Formula & Space group & Method & Remark & Energy of formation [eV per atom] & expt. \\
\hline
SrGaB₂S₃O₃ & P1 & GGA-PBEsol & - & -1.53 & - \\
AgTaPt₂ & Pmm2 & r2SCAN-L & - & -0.30 & - \\
NaTlAg₂Te₂ & P3̄m1 & TM & - & -0.31 & - \\
InGa₃As₂Sb₂ & R3m & LAK & doubtful: it includes the strain energy of another functional's geometry & -0.29 & - \\
W₅Ru₃ & P4̄m2 & HSE & - & 0.13 & - \\
InTa3B8 & P6/mmm & GGA-PBEsol & - & -0.45 & - \\
La2ZrNbGe2 & Immm & PET-OMat-S (machine-learned potential) & - & -0.59 & - \\
Y₂NBi & P4/nmm & LDA & doubtful: it includes the strain energy of another functional's geometry & -1.50 & - \\
Zn₂ScPd₃ & P4/mmm & GGA-PBEsol & - & -0.69 & - \\
Hg₅ZnS₂Te₄ & P3m1 & r2SCAN+SOC & - & -0.28 & - \\
rocksalt MgSe & - & GGA-PBEsol & - & -1.26 & formation enthalpy = -272 kJ/mol (NaCl type (B1), 298 K) \\
CaCdBi & I4/mmm & TPSS & doubtful: it includes the strain energy of another functional's geometry & -0.51 & - \\
Ti₂MoNi & P4/mmm & RPA@r2SCAN & - & -0.23 & - \\
TaAg₂ & Cmcm & vdW-DF-C09 & doubtful: it includes the strain energy of another functional's geometry & 0.40 & - \\
MoIr₅ & Cmmm & r²SCAN & - & -0.22 & - \\
BaSr₃Au₄Sb₄ & C2/m & HSE & - & -0.99 & - \\
HfMoTi₂N₄ & Pmm2 & r2SCAN+D3(BJ)+SOC & - & -1.55 & - \\
Y₄SbS₃ & Cmmm & MS-B86bl & - & -1.76 & - \\
Ga₂Al₂P₃Sb & P3m1 & PBEsol+D3 & doubtful: it includes the strain energy of another functional's geometry & -0.34 & - \\
GaAl2P2As & Imm2 & GGA-PBEsol & - & -0.47 & - \\
VSb4 & C2/c & rMS-RPBEl & doubtful: it relaxed to a cell whose proportions differ from the given one's by over 8% & 0.02 & - \\
InGa₃Al₄Sb₈ & R3m & GGA-PBEsol & - & -0.10 & - \\
Mg₄Ga₄PN₃ & I4mm & BEEF-vdW & - & -0.33 & - \\
WNbS₂Se₂ & P6̄m2 & LDA & - & -0.91 & - \\
Li₂CdSiSe₄ & I4̄2m & PET-OMAD-S (machine-learned potential) & - & -0.80 & - \\
EuAgSeF & P4/nmm & GGA-PBEsol & - & -2.00 & - \\
NaLi3Be2TeS3 & Cm & PET-MAD-S 1.6 (machine-learned potential) & - & -1.20 & - \\
ordered Sr₀.₂₅Ba₀.₇₅S & P4/mmm & HSE & - & -2.28 & - \\
Cu₂CdSnS₂Se₂ & Fmm2 & SevenNet-0 (machine-learned potential) & - & -0.40 & - \\
ScAgHfS4 & Imma & GGA-PBEsol & - & -1.44 & - \\
AgInSnTe3Se & P1 & r²SCAN & - & -0.34 & - \\
AlGa2AsO7 & Cm & GGA-PBEsol & - & -1.95 & - \\